- Sn2CuPt (space group P-3m1): DFT (r2SCAN) formation energy -0.3 eV atom⁻¹